Simulation summary

| crystal | symmetry | case | theory | remark | result |
|---|---|---|---|---|---|
| ordered Ba0.5Ca0.5SnO3 | Pmn2_1 | neutral missing oxygen atom (site 1 of 4), cell size N_atoms = 40 | r2SCAN+rVV10 | - | computed widest gap near the Fermi level 1.216 eV; computed gap between filled and empty levels 1.106 eV |
| Pd4Sn | Fdd2 | (100) slab, 9.6-Å-thick slab | HISS | doubtful: the cells may differ in a second way, such as a distortion that only some of them made, so their differences needn't come from the stated change | work function 4.94 eV |
| NdTe | - | thin (001)-oriented layer, thickness ~10 Å, Y replacing the outermost Nd atoms | DFT (PBEsol) | - | mean distance to the nearest neighbour 3.021 Å; height between the outermost atoms 6.600 Å; distance from a replaced site to the nearest atom of the rest of the film 2.863 Å |
| Nb2GeO6 | Cc | - | SevenNet-0 (machine-learned potential) | - | formation energy -2.30 eV/atom |
| SnTe5 | Cmcm | - | DFT-LDA | doubtful: it includes the strain energy of another functional's geometry | formation energy 0.09 eV/atom |
| Ti2V4W3 | P-3m1 | (0001) surface, 8.0 Å film | hybrid DFT (HSE06) | doubtful: it includes the strain energy of another functional's geometry | surface energy 3.02 J/m2 |
| RbSnInCl6 | P312 | - | MS1 | doubtful: it includes the strain energy of another functional's geometry | formation energy -1.33 eV/atom |
| CsY2F7 | Cmmm | oxygen on the fluorine site (site 2 of 3), 1 in every 21 substituted | AM05 | - | computed widest gap near the Fermi level 5.481 eV; computed gap between filled and empty levels 0.464 eV |
| Pd4CuIn | C2/m | (010) slab, 7.6-Å-thick slab | DFT (r2SCAN) | - | surface energy 1.59 J/m2 |
| TiNb2Sn | P42/mmc | Ta substituting for Nb, 1 in 16 | DFT (r2SCAN) | - | density of states within about 0.4 eV of the Fermi level 1.170 states/eV per atom |
| GaAl5As5Sb | P3m1 | P substituting for Sb, 1 in 4 | DFT (r2SCAN) | - | lattice constant a 4.053 Å; lattice constant c 19.83 Å; mean distance from the doped site to its 4 nearest neighbours 2.388 Å; change in volume per atom -1.568 % |
| Au6Ag2Zn3 | C2/m | (100) slab, 9.2-Å-thick slab | vdW-DF2 | doubtful | density of states within about 0.2 eV of the Fermi level 0.345 states/eV per atom |
| Ta6WMo5 | Immm | - | rev-vdW-DF2 | - | computed band gap 0.00 eV |
| Cs2MoF5 | P4/mmm | neutral F vacancy (6-fold site), 32-atom cell | hybrid DFT (HSE06) | - | computed gap between filled and empty levels 2.043 eV; net spin moment of the cell 1 μB; largest spin moment on one atom 2.580 μB |
| Ba3ScNb2O9 | P-3m1 | cesium on the barium site (site 2 of 2), 1 in every 6 substituted | hybrid DFT (HSE06) | - | substitution energy 2.32 eV |
| TiV2Ir | Ama2 | (110) slab, 5.9-Å-thick slab | DFT (PBEsol) | - | computed band gap 0.00 eV |